Simulation summary

- HfZrO4 (Pc), Sr on Hf's site next to W on Hf's site, polar orthorhombic phase, Hf and Zr in alternate (001) planes, charge -2, spin 1, about C1 symmetry, nucleus: W with 7 O at 2.00 to 2.20 Å, part of the defect and with the most spin: PBEsol on HSE06 geometries net unpaired spin inside the atomic Voronoi polyhedron 1.358 electrons
- non-crystalline In-Ga oxide of metal composition In:Ga = 2:1, In atom (bonded to 6 O; 3.78 Å from the defect) at interstitial H (charge -1; as H on metal; nearest metals In at 1.8 Å, In at 1.9 Å, In at 2.9 Å, In at 3.0 Å and Ga at 3.7 Å): HSE06 on r2SCAN geometries (remark: such values missed their lab check, which had only other elements; a learned potential made the glass; usually not the lowest form at this charge) C_Q (e²qQ/h) of ¹¹⁵In -156 MHz